Computed values

SnTe$_4$Ti in Cmc2$_1$ by HSE06+D3 → net moment 0.00 μB/atom